Simulation summary

Crystal; Symmetry; System; Method; avg. NN distance rNN [Å]; Shortest O–neighbor distance in the first coordination shell [Å]; Longest center-to-vertex distance in the O coordination polyhedron [Å]
C₃H₃BrN₂O₃; P2₁/m; biaxially strained by +1% in the (100) plane, cell otherwise fixed; HSE06+D3; 1.270; 1.221; 1.440